| Formula | Space group | System | Theory | Remark | Result |
|---|---|---|---|---|---|
| trigonal In4Al4AsN7 | #156 | - | DFT (PBEsol) | - | ρ 5.408 g/cm3; nearest-neighbor distance averaged over all atoms 1.997 Å; lattice parameter along the a axis 3.406 Å; cell length c 22.62 Å; mean separation ⟨d⟩ between nitrogen and its 4 closest neighbors 2.062 Å; mean separation ⟨d⟩ between arsenic and its 4 closest neighbors 2.415 Å |
| (100) monoclinic Sc2InN3 surface | #12 | 14.2 Å thick layer | DFT (PBE) | - | ionization energy 3.8 eV |
| (0001) alpha-gallium oxide surface | - | 9.1 Å thick layer | WC | doubtful: it includes the strain energy of another functional's geometry | surface energy 1.0 J m-2 |
| (010) orthorhombic CoPt2Ni2 surface | #44 | 3.6 Å thick layer | DFT (PBEsol) | - | DOS within ~0.2 eV of E_F 1.547 states/eV per atom; spin polarisation near the Fermi level -69.98 %; maximum site-projected spin moment 2.105 μ_B |